First-principles data

Calculations on perovskite CaNbO3 with r²SCAN yield a formation energy per atom of -3.06 eV per atom.
With SCAN, we obtain for ordered Mg0.25Cd0.75S (space group P-43m) a mixing energy relative to CdS and MgS in the F-43m structure of 0.778 meV/atom.
With GGA-PBEsol, we obtain for Br_S (site 1 of 3) in Ag3AsS4 (silver thioarsenate) (space group Pmn2_1) (sublattice concentration 1/16) (remark: doubtful) a net spin magnetic moment per cell of 0.480 μB and a maximum local spin moment of 0.064 μB.
Calculations on the (11-20) surface plane of MgCd2SSe2 (space group P3m1) (9.7 Å thick) with DFT-LDA yield a WF of 5.20 eV.